Computed values

## TiCrN2 (space group P3m1), -0.75% uniaxial strain along [0001]
vdW-DF-cx results
near-Fermi-level density of states (DOS, window half-width ≈ 0.2 eV): 0.673 states/eV per atom
Fermi velocity averaged over the Fermi surface: 3.369 10⁵ m/s
spin polarization P close to the Fermi level: -19.35 %
max. atomic spin moment ms: 2.041 μ_B

## Al2In2N3P (space group Pmm2)
r²SCAN results
near-Fermi-level density of states (DOS, window half-width ≈ 0.2 eV): 0.061 states/eV per atom

## AgMg (space group Pm-3m)
rev-vdW-DF2 results
near-Fermi-level density of states (DOS, window half-width ≈ 0.2 eV): 0.278 states/eV per atom
Fermi velocity averaged over the Fermi surface: 13.25 10⁵ m/s

## PdCuSn8 (space group C222), +1.2% uniaxial strain along [100]
PBE+SOC results
near-Fermi-level density of states (DOS, window half-width ≈ 0.2 eV): 0.411 states/eV per atom

## Nb2CaBaO6 (space group P4/mmm), -4.5% isotropic strain within the (001) plane
PBE results
remark: doubtful
near-Fermi-level density of states (DOS, window half-width ≈ 0.2 eV): 0.239 states/eV per atom

## Al2CuAg2Ir (space group P-4m2)
PBE results
remark: doubtful
near-Fermi-level density of states (DOS, window half-width ≈ 0.2 eV): 0.346 states/eV per atom

## VBiO3 (space group R3m)
PBEsol results
near-Fermi-level density of states (DOS, window half-width ≈ 0.2 eV): 0.617 states/eV per atom
spin polarization P close to the Fermi level: 92.92 %
max. atomic spin moment ms: 1.711 μ_B

## SnIn2CuO6 (space group P-6m2), (0001) in-plane biaxial strain of +1%, no out-of-plane cell relaxation
PBEsol results
near-Fermi-level density of states (DOS, window half-width ≈ 0.2 eV): 0.245 states/eV per atom
spin polarization P close to the Fermi level: 63.12 %
max. atomic spin moment ms: 0.532 μ_B
strain energy per atom: 2.389 meV per atom
mean biaxial stress (tension positive): 3.463 GPa

## WRu4Ir (space group Amm2), -3.6% uniaxial strain along [100]
revTPSS results
near-Fermi-level density of states (DOS, window half-width ≈ 0.2 eV): 0.792 states/eV per atom
strain energy per atom: 33.37 meV per atom
applied uniaxial stress (σ > 0 for tension): -21.59 GPa

## Sn2AuCu3Ag2 (space group Pm), -1% isotropic strain within the (001) plane
LDA results
near-Fermi-level density of states (DOS, window half-width ≈ 0.2 eV): 0.264 states/eV per atom
strain energy per atom: 1.284 meV per atom
mean biaxial stress (tension positive): -1.226 GPa

## Si4CGe3 (space group Amm2), +0.5% axial strain in the [010] direction
PBEsol results
near-Fermi-level density of states (DOS, window half-width ≈ 0.2 eV): 0.126 states/eV per atom
strain energy per atom: 0.245 meV per atom
applied uniaxial stress (σ > 0 for tension): 0.810 GPa

## AlRu2Mo (space group Fm-3m)
r2SCAN+SOC results
near-Fermi-level density of states (DOS, window half-width ≈ 0.2 eV): 0.962 states/eV per atom
Fermi velocity averaged over the Fermi surface: 2.387 10⁵ m/s